First-principles data

| compound | system | method | remark | result |
|---|---|---|---|---|
| OH adsorbed on bare MgO(100) | coverage 0.71 per nm², intact | RPBE-D3//r2SCAN+rVV10 | not checked against measurements | adsorption energy (negative if bound) -1.13 eV |
| Et2O adsorbed on α-cristobalite SiO2(101) with 4.9 single silanols per nm² | coverage 0.61 per nm², intact | r2SCAN+rVV10 | this method missed its lab check | adsorption energy (negative if bound) -0.79 eV |
| WF<sub>6</sub> adsorbate on the clean (110) surface of molybdenum | coverage 0.89 per nm², intact | RPA@PBEsol//r2SCAN+rVV10 | not checked against measurements; partly dissociated, with a bond stretched by over 18%; at best metastable, as a reacted form is lower in r2SCAN+rVV10 | adsorption energy (negative if bound) -2.39 eV |
| CO2 adsorbed on fluorinated monoclinic HfO2(-111), with 18.3 F per nm² | coverage 0.76 per nm², intact | rev-vdW-DF2//r2SCAN+rVV10 | not checked against measurements; the surface is metastable, as it has a lower form | adsorption energy (negative if bound) -0.20 eV |
| CH<sub>3</sub>F adsorbate on the clean (110) surface of tungsten | coverage 0.88 per nm², intact | RPBE | the same calculation in r2SCAN+rVV10 missed its lab check | adsorption energy (negative if bound) -0.03 eV |
| disilazane adsorbed on hydroxylated α-Al2O3(0001), with 15.3 bridging OH per nm² | coverage 0.73 per nm², intact | RPBE-D3//r2SCAN+rVV10 | not checked against measurements | adsorption energy (negative if bound) -0.81 eV |
| Al(N(CH<sub>3</sub>)<sub>2</sub>)F<sub>2</sub> adspecies on the Al-terminated (100) surface of RuAl | - | RPBE//rev-vdW-DF2 | the same calculation in rev-vdW-DF2 missed its lab check | adsorption energy (negative if bound) -1.94 eV; formation energy (against Al(s), CH4(g), NH3(g), HF(g) and H2(g)) -2.34 eV |
| CH<sub>3</sub>Cl adsorbed on the (010) surface of NiSi with mixed Ni/Si termination (lattice parameters b < a < c) | - | rev-vdW-DF2 | this method missed its lab check | adsorption energy (negative if bound) -0.38 eV; formation energy (against CH4(g), HCl(g) and H2(g)) 0.47 eV |
| atomic Cl adsorbed on bare β-Si<sub>3</sub>N<sub>4</sub>(10-10) | coverage 0.76 per nm² | r2SCAN+rVV10 | not checked against measurements | adsorption energy (negative if bound) -4.79 eV; adsorption energy (against half a free Cl2 molecule) -3.48 eV |
| CHF3 adsorbed on Ir(111), with a quarter layer of O in fcc hollows (2×2) | coverage 0.98 per nm², intact | rev-vdW-DF2 | not checked against measurements | adsorption energy (negative if bound) -0.23 eV |
| BuSH adsorbed on Si(111), with one H on each top Si atom | coverage 0.87 per nm², intact | rev-vdW-DF2//r2SCAN+rVV10 | not checked against measurements | adsorption energy (negative if bound) -0.35 eV |
| NH<sub>3</sub> adsorbed on Si<sub>0.5</sub>Ge<sub>0.5</sub>(100) with OH on the Si and H on the Ge of each dimer, on alternate sides of the row | coverage 0.82 per nm², intact | RPA+rSE@PBEsol//r2SCAN+rVV10 | not checked against measurements; one random arrangement of the alloy | adsorption energy (negative if bound) -0.68 eV |
| SiMe2(NMe2)2 adsorbed on fluorinated monoclinic ZrO2(-111), with 18.0 F per nm² | coverage 0.75 per nm², intact | r2SCAN+rVV10 | not checked against measurements; the surface is metastable, as it has a lower form; a bond of the surface opens | adsorption energy (negative if bound) -1.81 eV |
| Mo(CO)6 adsorbed on Co(0001), with a full layer of H in fcc hollows | coverage 1.19 per nm², intact | r2SCAN+rVV10 | not checked against measurements | adsorption energy (negative if bound) -0.46 eV |
| trimethyl(pyrrolidino)silane adsorbed on bare Ru(0001) | coverage 0.99 per nm², intact | vdW-DF2 | the same calculation in r2SCAN+rVV10 missed its lab check | adsorption energy (negative if bound) -0.78 eV |